First-principles data

Calculations on V3PtB4 in Pmmm with PET-OMat-S (machine-learned potential) yield a Hill shear modulus of 162.2 GPa, a modulus of elasticity (Hill average) of 401.4 GPa, a ν_VRH of 0.237, a polycrystalline longitudinal sound velocity of 7.421 km/s, a polycrystalline transverse sound velocity of 4.355 km/s and an elastic Debye temperature θ_D of 678.8 K. With r²SCAN, we obtain for MgV2O6 in Amm2 a formation energy per atom of -2.60 eV per atom. Measurements on MgV2O6 (C2/m) find a formation enthalpy of -526.19 kcal/mol (298 K). With PET-OMAD-S (machine-learned potential), we obtain for LiH in Fm-3m, No. 225 a bulk elastic modulus of 37 GPa. As measured, it has a bulk modulus of 36 GPa (NaCl). Calculations on gamma-CuTi-type TiAg with MACE-MPA-0 (machine-learned potential) (remark: without LO-TO splitting) yield an ω_max(Γ) of 281 cm^-1. Calculations on CsK3H4 in I4/mmm, No. 139 ((001) plane strained biaxially by +2.4%) with PBEsol yield a strain energy of 2.593 meV atom⁻¹ and a mean biaxial stress (tension positive) of 0.663 GPa. Calculations on V2WMo in Fm-3m, No. 225 (1.5 GPa) with HSE06 (remark: without LO-TO splitting) yield an ω_max(Γ) of 304 cm^-1. With PET-OMat-S (machine-learned potential), we obtain for Al3P2Sb in I-4m2, No. 119 (cell parameters taken from Al3P2As) (remark: without LO-TO splitting) an ω_max(Γ) of 446 cm^-1. Calculations on Cs2K2AgAuSb2 in P-1, No. 2 with PBEsol (remark: doubtful) yield an ε(0) of 12.6.